Simulation summary

crystal; space group; case; experimental value; theory; remark; result
MgZnO2; P3m1; +2% biaxial strain in the (0001) plane, other dimensions held; Mg0.5Zn0.5O (alloy): band gap 4.5 eV (film, metastable solid solution); mBJ; -; calculated band gap 3.20 eV
LaMnCu; Imma; -; -; LDA (VWN); not the ground state; "density of states within about 0.2 eV of the Fermi level 1.381 states/eV per atom; spin polarisation near the Fermi level -47.19 %; largest spin moment on one atom 2.835 μB"
ScLiS2; R-3m, rhombohedral; ε_biax = -2% in the (0001) plane; -; r2SCAN; -; "energy relative to the unstrained cell 7.509 meV/atom; mean in-plane stress, positive in tension -3.463 GPa"
TaSn4Ge3; P3m1, trigonal; -; -; PBE; -; density of states within about 0.2 eV of the Fermi level 0.608 states/eV per atom
double perovskite Ba2MgTeO6; -; -; -; r2SCAN; -; volume 13.5 Å³/atom
MoN; P6_3/mmc, hexagonal; ε_biax = +1.6% in the (0001) plane; -; PBE; -; strain normal to the (0001) plane -0.862 %
Zr3SiO8; Immm; on the lattice of Sn3SiO8; -; PBEsol; -; mean electron mass 1.21 m_e
Al2Ga3InN6; Cm, monoclinic; -; -; PET-OMAD-S (machine-learned potential); -; elastic Debye temperature 603.8 K
GeSiO4; P321; P321 order with 62% unlike pairs; -; r2SCAN; -; calculated band gap 4.54 eV
TaMo2B6; P6/mmm; +4.5% shear strain between [11-20] and [1-100]; -; PBEsol; -; "mean distance to the nearest neighbour 1.945 Å; shortest distance from B to its first shell of neighbours 1.732 Å; longest distance from B to its first shell of neighbours 1.801 Å"
Ta2HfSrO8; Cm, monoclinic; ε_biax = -1.5% in the (001) plane; -; PBEsol; -; mean electron mass 0.88 m_e
AlY4InN6; P3m1, trigonal; -; -; PET-OMat-S (machine-learned potential); -; lowest optical phonon at the zone centre (negative if imaginary) 55.90 cm⁻¹
VNbRu2N4; Cm, monoclinic; ε_biax = +2.4% in the (001) plane; -; PBE; -; calculated band gap 0.00 eV
CrCoSrF7; C2, monoclinic; -; -; r2SCAN; -; net moment 0.00 μB/atom
NbHfN2; P-6m2, hexagonal; -; -; SevenNet-0 (machine-learned potential); -; bulk modulus 292 GPa
Ti2CSi; R-3m, rhombohedral; -; -; PET-OMat-S (machine-learned potential); -; volume 13.1 Å³/atom